DFT results

Within r²SCAN, VNiRuGa in F-43m is found to have a V 3d partial density of states at the Fermi level per eV per V atom of 0.33, a Ni 3d partial density of states at the Fermi level per eV per Ni atom of 0.067, a Ru 4d partial density of states at the Fermi level per eV per Ru atom of 0.15, a Ga 4s partial density of states at the Fermi level per eV per Ga atom of 0.001 and a Ga 4p partial density of states at the Fermi level per eV per Ga atom of 0.067.